First-principles data

Q: What does PBEsol give for cerium incorporated on the lanthanum sublattice (CeLa) in LaAlO$_3$ [Imma, #74] (25% Ce)?
A: The a-axis lattice constant is 5.331 Å, the b lattice parameter is 7.527 Å, the unit cell dimension c is 5.358 Å, the ⟨d$_{NN}$⟩ (dopant site, 12-fold coordination) is 2.668 Å and the change in cell volume per atom is -0.360 %.

Q: What does LDA give for In substituting for Si (next to 1 Co, 3 Si and 3 V) in VCo2Si6 [P-3m1] (1 in 24)?
A: The density of electronic states g(E) within roughly 0.4 eV on either side of the Fermi level is 0.482 states/eV per atom.

Task: estimate the PBEsol result for the (11$\bar{2}$0) surface of ordered Ta$_{0.5}$Nb$_{0.5}$C [P$\bar{6}$m2, #187] (5.5 Å film).
Answer: E$_{vac}$ − E$_F$ 3.95 eV

Q: What does PBEsol give for copper incorporated on the cobalt sublattice (CuCo) (site 1 of 2) in IrCo$_2$NiAl$_4$ [Pmmm, #47] (25% Cu)?
A: The density of electronic states g(E) within roughly 0.4 eV on either side of the Fermi level is 0.452 states/eV per atom, the total spin magnetic moment of the cell is 0.000 μB and the highest spin moment of any atom is 0.000 μB.

Q: What does PBEsol give for a neutral Pt-on-Al antisite in Mo6PtAl [Pm-3] (32-atom cell)?
A: The mean radial displacement of the defect's first coordination shell (positive outward) is 0.021 Å and the max. displacement of host atoms is 0.021 Å.

Task: estimate the PBE result for P substituting for Se in NiSe2 [Pa-3] (1 in 16) (remark: doubtful: it includes the strain energy of another functional's geometry).
Answer: ΔE$_{sub}$ -0.07 eV

Q: What does PBEsol give for a (100)-oriented film of AgCuIn$_4$ (about 10 Å thick)?
A: The E$_{vac}$ − E$_F$ is 4.04 eV.

Task: estimate the PBEsol result for zinc incorporated on the palladium sublattice (ZnPd) (12-fold site) in Pd$_5$CdAs [P4/mmm, #123] (5% Zn).
Answer: density of electronic states g(E) within roughly 0.4 eV on either side of the Fermi level 0.292 states/eV per atom

Task: estimate the revPBE result for TiNbAl$_4$ [Amm2, #38].
Answer: density of electronic states g(E) within roughly 0.2 eV on either side of the Fermi level 0.630 states/eV per atom

Q: What does PBE give for the (1 0 0) surface of ordered Si$_{1.5}$Ge$_{0.5}$C [I$\bar{4}$m2, #119] (9.8 Å film)?
A: The E$_{vac}$ − E$_F$ is 4.49 eV.

Q: What does PBE+D3(BJ) give for the (11$\bar{2}$0) surface of RbLuSe$_2$ [R$\bar{3}$m, #166] (4.2 Å film)?
A: The conduction band minimum below the vacuum level is 2.51 eV.

Task: estimate the r²SCAN result for chlorine incorporated on the carbon sublattice (ClC) (site 2 of 3) in Zr$_2$W$_2$C$_3$ [R3m, #160] (1 in 12).
Answer: a-axis lattice constant 3.218 Å, unit cell dimension c 30.86 Å, ⟨d$_{NN}$⟩ (dopant site, 6-fold coordination) 2.547 Å and change in cell volume per atom 3.853 %

Task: estimate the LDA result for antimony incorporated on the tellurium sublattice (SbTe) (site 3 of 3) in Te$_5$Se [P2, #3] (1 in 20) (remark: doubtful: it includes the strain energy of another functional's geometry).
Answer: ΔE$_{sub}$ -0.01 eV

Q: What does PBEsol give for Ag$_3$Zn$_3$CdSn [Pmm2, #25]?
A: The a-axis lattice constant is 3.096 Å, the b lattice parameter is 8.460 Å and the unit cell dimension c is 5.445 Å.

Task: estimate the r²SCAN result for titanium incorporated on the indium sublattice (TiIn) in ordered Sc$_{0.5}$In$_{0.5}$N [R$\bar{3}$m, #166] (under +1.6% of biaxial strain in the (0001) plane ({111} on the underlying cubic axes), 25% Ti) (remark: doubtful: the moment doesn't fit the electron count, so bands are partly filled on this k-mesh).
Answer: total spin magnetic moment of the cell 0.856 μB and highest spin moment of any atom 0.477 μB

Q: What does MACE-MPA-0 (machine-learned potential) give for Si$_2$GeO$_6$ [C2, #5]?
A: The maximum zone-centre vibrational frequency of the computational cell is 1084 cm⁻¹ and the alloy formation enthalpy from the P3221 parent compounds SiO$_2$ and GeO$_2$ is 8.072 meV atom⁻¹.

Task: estimate the HSE06@PBE result for ordered NaGaSi$_{1.5}$Ge$_{0.5}$O$_6$ [P1, #1].
Answer: calculated energy band gap 5.79 eV

Task: estimate the LDA result for BaSrTiSnO$_6$ [F$\bar{4}$3m, #216].
Answer: orientationally averaged electronic relative permittivity ε$_r$,∞ 5.079

Q: What does r²SCAN+D4 give for ordered InAl$_{0.5}$Ga$_{0.5}$S$_3$ [R3, #146] (remark: doubtful: it includes the strain energy of another functional's geometry)?
A: The alloy formation enthalpy from the R32 parent compounds InGaS$_3$ and InAlS$_3$ is -0.635 meV atom⁻¹.

Q: What does PBEsol give for Sn$_2$CGe [R3m, #160]?
A: The cell volume per atom is 21.8 A^3/atom.

Q: What does PBE give for V substituting for Ti in HfTiO4 [I-4m2] (1 in 5)?
A: The total spin magnetic moment of the cell is 0.999 μB and the highest spin moment of any atom is 0.851 μB.

Task: estimate the optB88-vdW result for manganese incorporated on the tantalum sublattice (MnTa) in ordered Ta$_{0.5}$Nb$_{0.5}$Cr$_2$ [F$\bar{4}$3m, #216] (1 in 4).
Answer: density of electronic states g(E) within roughly 0.4 eV on either side of the Fermi level 1.033 states/eV per atom, spin polarisation of the electronic states near the Fermi level 4.08 %, total spin magnetic moment of the cell 4.313 μB and highest spin moment of any atom 2.991 μB

Task: estimate the PBEsol result for a neutral Al vacancy (next to 2 Al, 2 Ga and 8 Ti) in Ti4GaAl3 [Cmmm] (32-atom cell).
Answer: density of electronic states g(E) within roughly 0.4 eV on either side of the Fermi level 0.888 states/eV per atom

Task: estimate the HSE06+D3(BJ)-ATM result for vanadium incorporated on the titanium sublattice in ordered Hf$_{0.5}$Ti$_{0.5}$Cl$_4$ [P2, #3] (1 in 4) (remark: doubtful).
Answer: calculated largest energy gap near the Fermi level 2.538 eV

Task: estimate the PBE+D3(BJ) result for bromine incorporated on the tellurium sublattice (BrTe) (next to 3 Sb) in InSbTe$_3$ [R3m, #160] (16.7% Br).
Answer: a-axis lattice constant 4.256 Å, unit cell dimension c 30.02 Å, ⟨d$_{NN}$⟩ (dopant site, 3-fold coordination) 3.038 Å and change in cell volume per atom 2.042 %

Q: What does vdW-DF-cx give for a sheet of CrSeTe [P3m1] (3 layers)?
A: The density of electronic states g(E) within roughly 0.2 eV on either side of the Fermi level is 0.516 states/eV per atom, the spin polarisation of the electronic states near the Fermi level is 61.13 % and the highest spin moment of any atom is 2.614 μB.

Task: estimate the r²SCAN result for a neutral Hf vacancy in HfZrCN [R3m] (28-atom cell, from the pure elements).
Answer: energy of formation 5.46 eV

Task: estimate the PBE result for a neutral carbon self-interstitial (C$_\text{i}$) in Nb$_2$CN [Imm2, #44] (32-atom cell).
Answer: max. displacement of host atoms 0.156 Å

Task: estimate the PBE result for zinc incorporated on the cobalt sublattice (ZnCo) in AgCoO$_2$ [P6$_3$/mmc, #194] (8.33% Zn) (remark: doubtful).
Answer: total spin magnetic moment of the cell 1 μB and highest spin moment of any atom 0.322 μB

Task: estimate the PET-OMAD-S (machine-learned potential) result for the (100) surface of PtNiSi2 [Pmn21] (3.5 Å film).
Answer: γ$_{surf}$ 1.80 J m⁻²

Q: What does PET-OMat-S (machine-learned potential) give for the neutral nitrogen vacancy (VN) in wurtzite AlN [P6$_3$mc, #186] (36-atom cell, N-rich)?
A: The energy of formation is 4.57 eV.

Task: estimate the AM05 result for HfNbAlC [P$\bar{3}$m1, #164].
Answer: density of electronic states g(E) within roughly 0.4 eV on either side of the Fermi level 0.347 states/eV per atom